Simulation summary

HISS gives an O vacancy with added N near the interface of amorphous SiO2 on amorphous InGaZnO4 (2.2 Å into the amorphous InGaZnO4 from interface 1) (remark: one site in one model; a metastable level in HSE06; the glass itself may hold the carrier; includes a wider rearrangement of the stack; the same calculation in HSE06 missed its lab check) a transition level above valence band of amorphous InGaZnO4 (+2/+1) of 3.07 eV.

DFT-HSE06 gives interstitial O near the a-Al2O3/a-InGaZnO4 interface (0.8 Å into the amorphous InGaZnO4 from interface 1, bonded to 1 O at charge +2, bonded to 1 Al + 1 Ga + 1 Zn at charge -2) (remark: one site in one model; this method missed its lab check) a transition level above valence band of amorphous InGaZnO4 (+2/+1) of 1.13 eV, a transition level below conduction band of amorphous InGaZnO4 (+2/+1) of 1.49 eV, a transition level above valence band of amorphous Al2O3 (+2/+1) of 0.73 eV and a transition level below conduction band of amorphous Al2O3 (+2/+1) of 4.70 eV.

TASK gives V_O defect in the interface region of a-HfO2 on a-InGaZnO4 (in the amorphous InGaZnO4, 1.0 Å away from interface 1) (remark: one site in one model; a metastable level in HSE06; the glass itself may hold the carrier; the same calculation in HSE06 missed its lab check) a transition level above valence band of amorphous InGaZnO4 (+1/0) of 1.68 eV.